{"compound": "Bi3Mn2Sb3O14", "space_group": "R-3m", "method": "r²SCAN+U", "electron mass (in the ab plane) [m_e]": 0.54, "electron mass (along c) [m_e]": 0.92}
{"compound": "LiCrPO4", "space_group": "P21/m", "method": "r²SCAN+U", "electron mass (along b) [m_e]": 8.7, "electron mass (at 3° from the normal to the ab plane) [m_e]": 8.8, "electron mass (at 3° from a) [m_e]": 20}
{"compound": "AgHfSi2O7", "space_group": "C2", "method": "r²SCAN", "electron mass (at 20° from the normal to the bc plane) [m_e]": 3.8, "electron mass (at 20° from c) [m_e]": 15, "electron mass (along b) [m_e]": 49}
{"compound": "BePH", "space_group": "C2/m", "method": "r²SCAN+rVV10", "electron mass (along b) [m_e]": 0.34, "electron mass (at 6° from the normal to the ab plane) [m_e]": 0.51, "electron mass (at 6° from a) [m_e]": 1.3}
{"compound": "Dy2S3", "space_group": "Pnma", "method": "r²SCAN", "electron mass (along b) [m_e]": 0.37, "electron mass (along c) [m_e]": 0.48, "electron mass (along a) [m_e]": 0.57}
{"compound": "TlSc(CO3)2", "space_group": "C2/c", "method": "r²SCAN", "electron mass (along b) [m_e]": 0.98, "electron mass (at 4° from the normal to the bc plane) [m_e]": 1.1, "electron mass (at 4° from c) [m_e]": 9.2}
{"compound": "CrTiTaO6", "space_group": "P42nm", "method": "r²SCAN+U", "electron mass (in the ab plane) [m_e]": 2.1, "electron mass (along c) [m_e]": 1.3}
{"compound": "Mg(VO)4(PO4)4", "space_group": "P1", "method": "r²SCAN+U", "electron mass (along a) [m_e]": 1.0}
{"compound": "Cr2TeO6", "space_group": "P42/mnm", "method": "r²SCAN+U", "electron mass (in the ab plane) [m_e]": 0.85, "electron mass (along c) [m_e]": 6.8}
{"compound": "CaSn3Te4", "space_group": "Cmmm", "method": "r²SCAN+rVV10", "electron mass (along a) [m_e]": 0.11, "electron mass (along c) [m_e]": 0.15, "electron mass (along b) [m_e]": 0.25}
{"compound": "BaSnOTe", "space_group": "Pnma", "method": "r²SCAN+rVV10", "electron mass (along b) [m_e]": 0.14, "electron mass (along a) [m_e]": 0.30, "electron mass (along c) [m_e]": 2.4}
{"compound": "CsGeBrF2", "space_group": "P21/m", "method": "r²SCAN+rVV10", "electron mass (along a) [m_e]": 0.30, "electron mass (along b) [m_e]": 9.6}
{"compound": "C12H8O2", "space_group": "P21/c", "method": "r²SCAN+rVV10", "electron mass (at 3° from a) [m_e]": 0.93, "electron mass (at 3° from the normal to the ab plane) [m_e]": 10}
{"compound": "rubidium neptunium zirconium oxide (Rb2Np3ZrO12)", "space_group": "R-3m", "method": "r²SCAN", "electron mass (in the ab plane) [m_e]": 2.1}
{"compound": "Sc2Ti2O5S2", "space_group": "I4/mmm", "method": "r²SCAN", "electron mass (in the ab plane) [m_e]": 0.64}
{"compound": "rubidium lanthanum gadolinium oxide (Rb2LaGdO4)", "space_group": "P-3m1", "method": "r²SCAN", "electron mass (in the ab plane) [m_e]": 0.85, "electron mass (along c) [m_e]": 0.75}
{"compound": "cesium rubidium tantalum telluride (Cs2RbTaTe4)", "space_group": "I-42m", "method": "r²SCAN+rVV10", "electron mass (in the ab plane) [m_e]": 0.81, "electron mass (along c) [m_e]": 1.1}
{"compound": "KCaBO3", "space_group": "C2/m", "method": "r²SCAN", "electron mass (at 17° from the normal to the bc plane) [m_e]": 0.57, "electron mass (along b) [m_e]": 0.65, "electron mass (at 17° from c) [m_e]": 0.68}
{"compound": "rubidium thallium calcium chloride (RbTlCaCl4)", "space_group": "I4mm", "method": "r²SCAN+rVV10", "electron mass (in the ab plane) [m_e]": 0.69}
{"compound": "PdGeS3", "space_group": "C2/m", "method": "r²SCAN+rVV10", "electron mass (along b) [m_e]": 0.35, "electron mass (at 4° from the normal to the ab plane) [m_e]": 0.44, "electron mass (at 4° from a) [m_e]": 2.2}
{"compound": "cesium sodium copper bromide (CsNa2CuBr4)", "space_group": "Cmcm", "method": "r²SCAN+rVV10", "electron mass (along a) [m_e]": 0.30, "electron mass (along c) [m_e]": 0.37, "electron mass (along b) [m_e]": 0.38}
{"compound": "CuMgF6", "space_group": "P312", "method": "r²SCAN", "electron mass (in the ab plane) [m_e]": 8.7, "electron mass (along c) [m_e]": 5.3}
{"compound": "RbSrVBr6", "space_group": "P-31c", "method": "r²SCAN+U+rVV10", "electron mass (in the ab plane) [m_e]": 9.0, "electron mass (along c) [m_e]": 10}
{"compound": "lithium manganese neptunium sulfide (Li2MnNpS4)", "space_group": "P2/m", "method": "r²SCAN", "electron mass (along b) [m_e]": 3.2, "electron mass (along c) [m_e]": 12}
{"compound": "skutterudite Rh2Ge3Se3", "method": "r²SCAN", "electron mass (in the ab plane) [m_e]": 1.2, "electron mass (along c) [m_e]": 1.2}
{"compound": "Sc2SeSBr2", "space_group": "Pmm2", "method": "r²SCAN+rVV10", "electron mass (along b) [m_e]": 1.1, "electron mass (along a) [m_e]": 1.4, "electron mass (along c) [m_e]": 2.6}
{"compound": "K2Ag2ThTe4", "space_group": "C2/m", "method": "r²SCAN+rVV10", "electron mass (along b) [m_e]": 0.43, "electron mass (at 2° from c) [m_e]": 0.46, "electron mass (at 2° from the normal to the bc plane) [m_e]": 2.6}
{"compound": "CsGdTeSe", "space_group": "P63mc", "method": "r²SCAN+rVV10", "electron mass (in the ab plane) [m_e]": 0.55, "electron mass (along c) [m_e]": 0.65}
{"compound": "TlMnMoF6", "space_group": "P-31c", "method": "r²SCAN+U", "electron mass (in the ab plane) [m_e]": 0.99, "electron mass (along c) [m_e]": 1.0}
{"compound": "C6H8Li2O10S2", "space_group": "P-1", "method": "r²SCAN+rVV10", "electron mass (at 17° from a) [m_e]": 15, "electron mass (at 18° from the normal to the ac plane) [m_e]": 34}
{"compound": "sodium uranium sulfide (Na4U3S8)", "space_group": "R-3m", "method": "r²SCAN+rVV10", "electron mass (in the ab plane) [m_e]": 2.0}
{"compound": "CaMg2WN4", "space_group": "Pmn21", "method": "r²SCAN", "electron mass (along a) [m_e]": 1.0, "electron mass (along c) [m_e]": 1.1, "electron mass (along b) [m_e]": 2.0}